When wurtzite-structure GaN containing 8.33 at.% lithium and 8.33 at.% tantalum relative to total cations (cell and ions relaxed to zero stress, one Ga40Li4Ta4N48 SQS cell, single ferroelectric domain) is calculated with r2SCAN (remark: not checked against measurements), the C11 is 305 GPa, the C12 is 125 GPa, the C13 is 90 GPa, the C33 is 286 GPa and the C44 is 83 GPa.
When a Zn atom (bonded to 4 O at 1.93 to 2.05 Å) in amorphous In-Ga-Zn oxide (In:Ga:Zn = 2:1:2) (defect-free, quenched sample 1) is calculated with r2SCAN (remark: such values missed their lab check; a learned potential made the glass), the ⁶⁷Zn quadrupole coupling constant (C_Q) is -21.1 MHz and the electric field gradient asymmetry parameter is 0.43.
We ran r2SCAN on an O atom (bonded to 2 In and 1 Ga; 2.36 Å from the defect) at an O vacancy holding one H (charge +1; as H on metal; the missing O was bonded to 2 In, 1 Ga and 1 Zn; nearest metals In at 2.1 Å, Zn at 2.2 Å, In at 2.2 Å, Ga at 2.4 Å and In at 3.6 Å) in amorphous InGaZnO_x (In/Ga/Zn molar ratio 10/1/1) (remark: such values missed their lab check; a learned potential made the glass) and found that its ¹⁷O QCC (C_Q) is 4.33 MHz and its electric field gradient asymmetry parameter is 0.59.
We ran HSE06 ΔSCF on an N atom (bonded to 3 Si at 1.62 to 1.75 Å; 1.6 Å from the defect's centre; 6.2 Å into the amorphous Si3N4 from the interface) at a Si dangling bond (backed by three N) (charge +1; 6.4 Å into the amorphous Si3N4 from the interface) in a stack of SiO2 on Si3N4 (model 2) (remark: atoms' shifts narrowly missed their lab check; one small model of the interface) and found that its N 1s core-level shift (CLS) referenced to the same atom in the defect-free cell is 1.18 eV.
When the elementary step cyclo[C(CHC)CHCHCHCHCH]* → cyclo[C(CC)CHCHCHCHCH]* + H* on the Mo(111) surface is calculated with harmonic transition-state theory on rev-vdW-DF2 (remark: this method missed its lab check on barriers), the log₁₀ of the forward rate constant kf (s⁻¹) at 200 °C is 5.4, the log₁₀ of the forward rate constant kf (s⁻¹) at 300 °C is 6.9, the log₁₀ of the forward rate constant kf (s⁻¹) at 400 °C is 7.9 and the 300 °C reverse rate constant per site at unit coverages, log10(k/s⁻¹) is 4.4.
When W diffusion via vacancies in Ti2AlN (titanium aluminum nitride) (P6_3/mmc, hexagonal) (substitutional on the Al site, paired with V_Al) is calculated with optB86b-vdW on r2SCAN geometries (remark: not checked against measurements; activation energies built on it missed their lab check), the in-plane migration barrier, (001) plane is 1.00 eV and the maximum saddle-point energy of the dopant-moving jumps, with the lowest dopant–vacancy pair as zero is 1.00 eV.
When gaseous BCl(OH2)⁻ (doublet, anion of: aquachloroboron) is calculated with ωB97X-D3(BJ) (remark: the ion is at best metastable), the zero-point vibrational energy (ZPVE) is 0.664 eV, the minimum harmonic frequency ω_min is 43 1/cm and the highest harmonic frequency ω_max is 3891 1/cm.
We ran r2SCAN on a Ga atom (with a share of the trapped electrons; neighbours O at 1.92, 1.97, 2.00 and 2.10 Å; nearest metal Ga at 2.43 Å; 5.37 Å from the defect) at interstitial H (charge -1; as a hydroxyl; nearest metals Ga at 2.4 Å, Ga at 2.4 Å, Ga at 2.5 Å, Ga at 2.8 Å and Ga at 3.2 Å) in Ga2O3 (amorphous) (remark: such values missed their lab check; a learned potential made the glass; metals trap two of the electrons, and in HSE06 such forms are almost never as stable as charge +1; includes a lasting rearrangement of the glass; the sign means little, as η is near 1) and found that its nuclear quadrupole coupling constant C_Q of ⁷¹Ga is -21.4 MHz and its electric field gradient asymmetry parameter is 0.98.
When the reaction Cl(g) → Cl(surface) on Ni(111) slab, initially bare, with Cl surface coverage of 6.4 atoms per square nanometre (A = 0.62 nm² per surface cell) is calculated with r2SCAN+rVV10 (remark: this method missed its lab check), the coverage-averaged reaction energy, 0 → this coverage is -3.87 eV.
We ran PBE0-D3(BJ)//ωB97X-D3(BJ) on the gas-phase dissociative electron attachment e⁻ + GaH(OMe) → Ga(OMe) + H⁻ (remark: not checked against measurements) and found that its thermodynamic energy threshold E_thr at 0 K is 0.46 eV.
We ran rev-vdW-DF2 on N adlayer on the Cu(111) surface (lateral cell area: 0.9 nm²) (remark: the surface itself rearranges) and found that its work function at a coverage of 4.4 per nm² is 5.12 eV, its Δq_Bader per adsorbate (mean, negative for electron gain) at 4.4 nm⁻² is -1.09 e, its work function at a coverage of 6.7 per nm² is 5.21 eV and its Δq_Bader per adsorbate (mean, negative for electron gain) at 6.7 nm⁻² is -1.09 e.
We ran LAK with a full core hole on r2SCAN geometries on an O atom (neighbours Ga at 1.90 Å (which has 5 O), In at 2.09 Å (6 O), In at 2.10 Å (5 O); 2.55 Å from the defect) at an O vacancy (charge +2; the missing O was bonded to 2 In and 1 Zn; nearest metals Zn at 2.1 Å, In at 2.2 Å, In at 2.4 Å, Ga at 3.1 Å and Ga at 3.4 Å) in InGaZnO4 (amorphous) (remark: such values missed their lab check; a learned potential made the glass) and found that its shift in the O K-edge absorption threshold with respect to the same atom without the defect is -0.20 eV and its defect-induced shift of the same atom's O K-edge absorption centroid is -0.42 eV.
We ran HSE06 (partly with r2SCAN force constants) + T-matrix and Boltzmann transport on Er replacing Si in zinc-blende Ge0.5Si0.5 (ordered model, q = +1, Er relaxed off-site, without phonon–carrier scattering, n_def = 1×10²⁰ cm⁻³) (remark: the same calculation in r2SCAN missed its lab check on dopants that give free carriers; rough, as its electronic state depends on the k-points; the real, disordered material conducts heat much less well) and found that its mean defect scattering rate of 0.5 THz phonons is 0.13 ns⁻¹, its mean defect scattering rate of 1 THz phonons is 6.6 ns⁻¹, its mean defect scattering rate of 1.5 THz phonons is 66 ns⁻¹, its mean defect scattering rate of 2 THz phonons is 62 ns⁻¹, its mean defect scattering rate of 3 THz phonons is 150 ns⁻¹ and its mean defect scattering rate of 4 THz phonons is 120 ns⁻¹.
When the etch step SF6(g) → F (on 3 Mo) + SF5 (near the surface, with no covalent bond to it), where the SF5 is held as an anion (SF6 breaking its S-F bond) on monolayer MoS2, with one top S in 16 missing (1.40 nm² cell) is calculated with HSE06-D3(BJ)//r2SCAN+rVV10 (remark: not checked against measurements), the barrier height ΔE‡ above the adsorbed pre-reaction complex is 1.35 eV, the TS energy relative to isolated reactants is 1.00 eV, the reverse barrier height is 1.64 eV and the overall reaction barrier, taken as the greatest climb from any state to one after it is 1.35 eV.
We ran rev-vdW-DF2 on the reaction N2* → 2 N* on N/Ti-terminated TiN(100) (remark: this method missed its lab check; a much lower path may exist) and found that its transition-state energy relative to the adsorbed reactant is 3.58 eV and its ETS − E(gas-phase reactant) is 3.12 eV.
We ran r2SCAN+rVV10 on Al on free-standing graphene with a 21.8° tilt GB (5-7 defects) (at the saddle point for penetration through the sheet) and found that its atom–sheet distance, measured from the sheet's mid-plane is 0.02 Å, its electrons lost by Al according to Bader charge analysis is 2.43 e, its Hirshfeld spin moment of Al is 0.00 μ_B, its total magnetic moment is 0 μ_B, its shortest Al–C interatomic distance is 1.76 Å and its E_def(sheet) is 7.33 eV.
We ran binary-encounter-Bethe (BEB) theory on Hartree-Fock orbitals with an ωB97M-V threshold on gaseous SiF3(OtBu) (name: (tert-butoxy)trifluorosilane) (remark: not checked against measurements) and found that its maximum total EI cross section is 15.5 Å² and its electron energy E_max at peak ionization cross section is 94 eV.
We ran r2SCAN on r2SCAN+rVV10 geometries on the reaction Si-H + HCl → Si-Cl + H2 of one molecule with one Si-H bond in hydrogenated amorphous silicon carbide (a-SiC:H, 42 at.% H, Si40C44H60 cell) (minimum encountered when sampling such bonds) (remark: the same calculation in r2SCAN+rVV10 missed its lab check on reaction energies; the glass is a bond-switching model) and found that its net reaction energy (zero at infinitely separated molecule and glass, byproduct evolved as free gas, exothermic negative) is -0.91 eV.
We ran TASK on O vacancy near the amorphous Al2O3/amorphous InGaZn4O7 interface (mixed Al/In coordination (2 Al, 1 In), 0.4 Å inside a-Al2O3 from interface 2) (remark: one site in one model; one charge is only metastable; a nearby site is lower; a lower state of another sort isn't counted; includes a wider rearrangement of the stack; not converged with the cell's size; an unsure charge correction; a lower structure may be missing; the same calculation in HSE06 missed its lab check) and found that its +2/+1 trap level above the valence band edge of amorphous InGaZn4O7 is 2.41 eV.
We ran r2SCAN+rVV10 on the reaction LaCl3(PMe3)2* + 3 H* (on O) → La vacancy holding 3 H + LaCl3(PMe3)2(g) at a top La atom (originally bonded to 6 O) on adsorbate-free hexagonal La2O3(0001) surface (A = 1.20 nm² per surface cell) (remark: not checked against measurements; a state may be metastable; the last uptake includes an O atom's return to its site) and found that its desorption energy of the volatile etch product is 4.22 eV.
We ran transition-state theory on ωB97M-V//r2SCAN+rVV10 on the reaction SiCl2(g) + Cl* → SiCl3* (insertion in a surface bond) at a surface Si atom on Cl-covered Si(001)-2×1, strained by +3.0% in its plane (2.51 nm² cell) (remark: not checked against measurements) and found that its base-10 logarithm of the per-site rate (s⁻¹, per free site) of barrier crossing from the gas at 1 Torr and 400 °C is -0.6, its base-10 logarithm of the per-site rate (s⁻¹, per free site) of barrier crossing from the gas at 1 Torr and 600 °C is -0.1, its base-10 logarithm of the per-site rate (s⁻¹, per free site) of barrier crossing from the gas at 1 Torr and 800 °C is 0.2, its base-10 logarithm of the per-site rate (s⁻¹, per free site) of barrier crossing from the gas at 1 Torr and 1000 °C is 0.5, its lg(k/s⁻¹), adsorbed state → TS, at 400 °C is 8.1 and its lg(k/s⁻¹), adsorbed state → TS, at 600 °C is 8.9.
When 3C-SiC (F-43m) at a substitutional Te doping level of 7.6×10²⁰/cm³ (1.56% of C sites) (non-SOC calculation, ordered array of neutral impurities, host at its undoped r2SCAN lattice constants) is calculated with HSE06 on r2SCAN geometries (remark: not checked against measurements), the ratio of doped to pristine band group velocity at the Fermi level, with supercell folding corrected for is 1.02, the Fermi-surface spectral weight of the unfolded band is 74 %, the relative Te weight in the band's Fermi-surface states is 3.9 % and the wavefunction weight of the undoped band on the replaced atom at kF is 0.4 %.
We ran LAK + Boltzmann transport with a constant mean free path on 9R elemental lithium (R-3m, rhombohedral) (r2SCAN-relaxed structure) (remark: not checked against measurements) and found that its relative resistivity change in a transverse magnetic field (orbital effect, averaged over three axes, B times mean free path of 100 T nm) is 0.93 %, its relative resistivity change in a transverse magnetic field (orbital effect, averaged over three axes, B times mean free path of 1000 T nm) is 15 %, its three-axis-averaged longitudinal orbital magnetoresistance at Bλ = 100 T·nm is 0.065 % and its three-axis-averaged longitudinal orbital magnetoresistance at Bλ = 1000 T·nm is 1.6 %.
When the gas-phase dissociative electron attachment e⁻ + GeCl3(NMe2) → GeCl3 + NMe2⁻ is calculated with B2GP-PLYP-D3(BJ)//ωB97X-D3(BJ) (remark: not checked against measurements), the thermodynamic energy threshold E_thr at 0 K is 2.69 eV.
When the gas-phase dissociative ionization e⁻ + BCl(OH2) → B(OH2)⁺ + Cl + 2 e⁻ is calculated with ωB97M-V//ωB97X-D3(BJ) (remark: not checked against measurements), the thermodynamic energy threshold E_thr at 0 K is 11.31 eV.
We ran ωB97M-V/SMD//B3LYP-D4 with 12 explicit outer waters on the reaction [Au(H2O)4]³⁺ + CH2N5⁻ ⇌ [Au(CH3N5)(OH)(H2O)2]²⁺ + H2O in aqueous solution (ligand, in any protonation state: 5-aminotetrazolate) (remark: this method missed its lab check; the method's mean absolute error on like measurements is 1.8 log units) and found that its binding constant expressed as log10 K at 25 °C is 17.8 and its standard-state reaction Gibbs free energy (25 °C) is -101.6 kJ mol⁻¹.
When an N atom (in C12H33HfN4; bonded to H, 2 C and Hf; donating an H bond to O) of reacted Hf(NEtMe)4 (turned into C12H33HfN4 (with H from the slab, on O and Zr)) on hydroxylated monoclinic ZrO2(-111), with 4.5 bridging OH per nm² (coverage 0.75 per nm²) is calculated with HSE06 ΔSCF on r2SCAN+rVV10 geometries (remark: not checked against measurements; other products may be lower), the change in N 1s binding energy from its value for N bonded to 2 C and one Hf in tetrakis(ethylmethylamido)hafnium(IV) vapour is 1.10 eV.
We ran r2SCAN with HSE06 band edges on In replacing Pb in lead zirconate titanate 50/50 (R3m, rhombohedral) (site 3a, first coordination shell 9 × O, average site–O distance 2.77 Å) (remark: such peaks were too low in GaN; this method missed its lab check on levels) and found that its PL band maximum ħω_max for radiative capture of a VBM hole in charge state -1 is 0.97 eV.
We ran r2SCAN on an Sb atom inserted into amorphous Al2O3 (defect charge +4, energetically preferred site of each cell, arithmetic mean over cells) (remark: this method missed its lab check; a learned potential made the glass; charge or spin leaves the guest in some cells; an electronic state is unsure) and found that its shortest interatomic distance from Sb is 2.02 Å.
When an In atom (bonded to 5 O; to 6 O without the defect; 3.14 Å from the defect) at an O vacancy (charge +2; the missing O was bonded to 2 In and 2 Zn; nearest metals Zn at 2.2 Å, Zn at 2.7 Å, In at 2.9 Å, Ga at 3.1 Å and Ga at 3.1 Å) in amorphous InGaZnO_x (In/Ga/Zn molar ratio 3/1/1) is calculated with r2SCAN (remark: not checked against measurements; a learned potential made the glass; without the cell's charged background, about 0.2 eV higher per unit of positive charge; with the core hole its sign may differ), the initial-state chemical shift of the In 1s binding energy from its mean in the defect-free film is 0.27 eV and the initial-state In 1s core-level binding energy shift relative to the same atom in the defect-free structure is 0.44 eV.
We ran DD-RSH-CAM on an As interstitial defect in alpha-tin(II) oxide (remark: a lower state may be missing; this method missed its lab check) and found that its upper limit of the stable charge-state range is 0.00 e and its q_min (lowest stable charge state) is -1 e.
We ran PBEsol on the band of the O-C stretch of CH3 bonded to O (mixed with the antisymmetric Si-O stretch of O bonded to two Si; the lower in wavenumber of 2 such; one mode per cell) at the reacting site after the step O-H* + SiPh(OMe)3 → O-SiPh(OMe)2* + MeOH on amorphous SiO2 with 4.1 OH/nm² (A_cell = 1.5 nm²) (remark: not checked against measurements; one small patch, and a learned potential made the glass; the product may have lower forms) and found that its absolute IR intensity A per cell (E-field perpendicular to the surface) is 0.0 km/mol.